Nb8Co4SnSb3 in Cm, monoclinic, (100) plane strained biaxially by -1.2%; HSE; computed band gap: 0.00 eV
Fe3Co3Ni in I4mm, +2.4% biaxial strain in the (110) plane; GGA-PBEsol; computed band gap: 0.00 eV
C2N4O4S3 in C2/c, monoclinic, under an applied pressure of 4.5 GPa; SCAN+rVV10; computed band gap: 1.70 eV
Hf3Ru4Zn in R-3m, rhombohedral, (0001) plane strained biaxially by +3%; optB88-vdW; computed band gap: 0.00 eV
CsInI3 in R-3, rhombohedral; HSE; computed band gap: 0.00 eV
hexagonal Ti3Sn, +0.75% [0001] uniaxial strain; v2-sregTM; computed band gap: 0.00 eV
XeC2O4F2 in C2/m, -1.5% biaxial strain in the (100) plane; HSE12; computed band gap: 5.33 eV
Si (elemental silicon) in Pm-3m, cubic, relaxed from Pm-3m; GFN1-xTB (tight binding); computed band gap: 0.00 eV [experimental value: Si (diamond, Fd-3m): band gap = 1.12 eV (300 K)]
UAuCu4 in F-43m, cubic, +0.8% [001] uniaxial strain; LDA (remark: not the ground state); computed band gap: 0.00 eV [experimental value: unstrained UAuCu4 (AuBe5 type, F-43m): band gap = 0 eV (a metal, no gap)]
BaBiSe2F in P4/nmm, tetragonal, +1.5% [110] uniaxial strain; LDA; computed band gap: 0.59 eV
Pd6AuCu in P4/mmm, -1.2% uniaxial strain along [001]; HSE; computed band gap: 0.00 eV
LuHfNO2 in Imma, orthorhombic, under an applied pressure of 2.5 GPa; HSE06@PBE; computed band gap: 1.88 eV